Computed values

r2SCAN on r2SCAN+rVV10 geometries run on organosilica glass (SiCOH) with Si:CH3 = 3:2 (model composition Si27C18O45H54), one HCl molecule, most stable location in one simulation box, center-to-nearest-atom distance in undisturbed glass: 3.13 Å, shortest contact: H···O 1.93 Å (remark: not checked against measurements; the glass is a bond-switching model) finished: solution energy (from the free gas, negative if bound) = -0.21 eV
DFT (r2SCAN) run on AlN2Ti (space group I4_1/amd, no. 141), oxygen trapped by the nitrogen vacancy, O next to 3 Al and 3 Ti, including the vacancy's formation, O taken from O2 gas, removed N referred to the pure element (remark: not checked against measurements) finished: solution energy (without zero-point energy) = -1.72 eV, solution energy (with zero-point energy) = -1.70 eV
r2SCAN+rVV10 on r2SCAN geometries run on an extra Cu atom in amorphous As2Se3, charge -1, Fermi level at mid-gap, mean over cells' lowest sites (remark: not checked against measurements; a learned potential made the glass; the guest binds to a flaw of the glass in some cells) finished: solution energy (against bulk Cu) = -0.23 eV, solution energy (against a free Cu atom) = -4.36 eV
PBEsol on r2SCAN geometries run on TiC (titanium monocarbide) (space group Fm-3m, no. 225), point defect Mn_Ti (remark: not checked against measurements) finished: solution energy (against bulk Mn and bulk Ti) = 2.59 eV
r2SCAN+rVV10 run on hydrogenated amorphous silicon carbonitride (SiCN:H) with 21% H (modelled as Si46N32C26H28), one Kr atom, at one cell's lowest site, centred 1.69 Å from the nearest atom of the undisturbed glass, closest contact Kr to H 2.55 Å (remark: not checked against measurements; the glass is a bond-switching model; bonds of the glass change; counted from a lower form of the glass) finished: solution energy (from the free gas, negative if bound) = -0.27 eV, zero-point correction to the solution energy = 0.01 eV
PBEsol on r2SCAN geometries run on Be atom dissolved interstitially in amorphous Ta36Si14N50, initially placed in the largest voids and relaxed, averaged over sites (remark: not checked against measurements; a learned potential made the glass; the glass settled further at some sites) finished: solution energy (against bulk Be) = -0.66 eV
PBEsol on rescaled r2SCAN geometries run on CuAl2 (copper dialuminide) (space group I4/mcm, no. 140), sulfur trapped by the copper vacancy, S coordinated by 5 Al and 1 Cu, one Al displaced from its own site onto the Cu sublattice, vacancy formation energy included, S supplied by H2S with H2 released, removed Cu referenced to elemental Cu (remark: not checked against measurements) finished: solution energy (without zero-point energy) = 1.19 eV, solution energy (with zero-point energy from r2SCAN) = 1.10 eV
PBEsol on r2SCAN geometries run on an extra Rh atom in hydrogenated amorphous silicon carbonitride (SiCN:H) with 39% H, charge +2, Fermi level at mid-gap, mean over cells' lowest sites (remark: not checked against measurements; the glass is a bond-switching model; the glass settled further in some cells) finished: solution energy (against bulk Rh) = 4.30 eV, solution energy (against a free Rh atom) = -2.37 eV
PBEsol on rescaled r2SCAN geometries run on RhAl (rhodium aluminide) (space group Pm-3m, no. 221), carbon trapped by the aluminum vacancy, C uptake from CH4 with H2 evolution, at a site bordered by 1 Al and 4 Rh, counting the cost of creating the vacancy by moving one Al to its elemental phase (remark: not checked against measurements) finished: solution energy (without zero-point energy) = 7.07 eV, solution energy (with zero-point energy from r2SCAN) = 6.51 eV
DFT (r2SCAN) run on Zr (zirconium) (space group P6_3/mmc, no. 194), point defect H_i, most stable site with zero-point energy, H next to 6 Zr, H taken from H2 gas finished: solution energy (with zero-point energy) = -0.47 eV
r2SCAN+rVV10 on rescaled r2SCAN geometries run on Ir (iridium) (space group Fm-3m, no. 225), S–vacancy complex, sulfur uptake from gaseous S2 at a site bordered by 8 Ir, counting the cost of creating the vacancy (remark: not checked against measurements) finished: solution energy (without zero-point energy) = 1.76 eV, solution energy (with zero-point energy from r2SCAN) = 1.78 eV
HSE06 on r2SCAN geometries run on Mg atom dissolved interstitially in amorphous Al3O3N, total charge +2, EF halfway between the band edges, sample mean over cells with the metal at each cell's lowest-energy site (remark: not checked against measurements; a learned potential made the glass; the glass settled further in some cells) finished: solution energy (against a free Mg atom) = -3.01 eV
DD-PBE0 on r2SCAN geometries run on an extra Tl atom in hydrogenated amorphous silicon nitride (SiN:H) with 20% H, charge +3, Fermi level at mid-gap, mean over cells' lowest sites (remark: not checked against measurements; the glass is a bond-switching model; the guest binds to a flaw of the glass in some cells) finished: solution energy (against a free Tl atom) = 1.91 eV
r2SCAN+rVV10 on rescaled r2SCAN geometries run on TiAl (space group P4/mmm), interstitial B, most stable site, B next to 2 Al and 4 Ti, B taken from B2H6 with release of H2 (remark: not checked against measurements; run without spin, though r2SCAN would give the crystal moments) finished: solution energy (without zero-point energy) = 0.12 eV, solution energy (with zero-point energy from r2SCAN) = -0.20 eV
HSE06 on r2SCAN geometries run on an extra Ru atom in amorphous In2O3, charge -1, Fermi level at mid-gap, mean over cells' lowest sites (remark: not checked against measurements; a learned potential made the glass; charge or spin leaves the guest in some cells; an electronic state is unsure) finished: solution energy (against a free Ru atom) = -2.10 eV
optB86b-vdW on r2SCAN geometries run on TaB2 (tantalum diboride) (space group P6/mmm, no. 191), point defect Co_B (remark: not checked against measurements) finished: solution energy (against bulk Co and bulk B) = -0.56 eV
RPBE on r2SCAN geometries run on NiSi (space group Pnma), interstitial Sn (remark: not checked against measurements; it pushes an atom of Ni off its site) finished: solution energy (against bulk Sn) = 4.07 eV
DFT (r2SCAN) run on ZrN (space group Fm-3m), Mn on Zr's site (remark: not checked against measurements) finished: solution energy (against bulk Mn and bulk Zr) = 2.52 eV
PBE0-D3(BJ) on r2SCAN+rVV10 geometries run on densified amorphous SiO2, one He atom, at one cell's lowest site, centred 2.86 Å from the nearest atom of the undisturbed glass, closest contact He to O 2.87 Å (remark: not checked against measurements; the glass is a bond-switching model) finished: solution energy (from the free gas, negative if bound) = -0.03 eV
DFT (r2SCAN) run on AlNTi2 (space group P6_3/mmc, no. 194), point defect Co_i (remark: not checked against measurements) finished: solution energy (against bulk Co) = 1.46 eV
rev-vdW-DF2 on r2SCAN+rVV10 geometries run on organosilicate glass (SiCOH) with one methyl group to three Si (modelled as Si30C10O55H30), one triplet O2 molecule, at one cell's lowest site, centred 2.71 Å from the nearest atom of the undisturbed glass, closest contact O to H 2.76 Å (remark: not checked against measurements; the glass is a bond-switching model; the search can miss sites where the gas takes an electron or reacts) finished: solution energy (from the free gas, negative if bound) = -0.21 eV
RPBE on r2SCAN geometries run on NbN (niobium mononitride) (space group P-6m2, no. 187), point defect Si_Nb (remark: not checked against measurements) finished: solution energy (against bulk Si and bulk Nb) = 3.88 eV
PBEsol on rescaled r2SCAN geometries run on Al (space group Fm-3m), interstitial H, most stable site, H taken from H2 gas finished: solution energy (without zero-point energy) = 0.67 eV, solution energy (with zero-point energy from r2SCAN) = 0.71 eV
RPBE on rescaled r2SCAN geometries run on Ni2Si (space group Pnma), O trapped at a vacancy of Si, O next to 1 Si and 4 Ni, including the vacancy's formation, O taken from O2 gas, removed Si referred to the pure element (remark: not checked against measurements) finished: solution energy (without zero-point energy) = 1.63 eV, solution energy (with zero-point energy from r2SCAN) = 1.67 eV